First-principles data

crystal	symmetry	system	theory	remark	magnetic moment [μ_B/atom]
Na2AuCoO4 (sodium gold cobalt oxide)	Pm	at a pressure of 6 GPa	PBEsol	-	0.00
Sc4ZrFe5	P4/mmm	-	HSE06	doubtful: it relaxed to a cell whose proportions differ from the given one's by over 8%	1.22